First-principles data

non-crystalline InGaZnO4, H atom (neighbours In at 1.79 Å (which has 5 O); nearest O at 2.63 and 2.66 Å) at an O vacancy holding one H (charge -1; as H on metal; the missing O was bonded to 1 In, 1 Ga and 1 Zn; nearest metals In at 1.8 Å, Zn at 1.9 Å, Ga at 2.1 Å, In at 2.7 Å and In at 3.5 Å); r2SCAN (remark: such values missed their lab check, which had only other elements; a learned potential made the glass; it may ionize in a larger cell; metals trap two of the electrons, and in HSE06 such forms are almost never as stable as charge +1); ²H QCC (C_Q) 0.058 MHz; asymmetry ηQ of the quadrupole coupling tensor 0.08